1. Ru4NiAl3Ge2 (C2/m): DFT (r2SCAN) average distance d_avg from Ge to the 8 nearest atoms 2.553 Å, average distance d_avg from Al to the 8 nearest atoms 2.581 Å
2. Ru4NiGe5 (C2/m): DFT (r2SCAN) average distance d_avg from Ge to the 8 nearest atoms 2.599 Å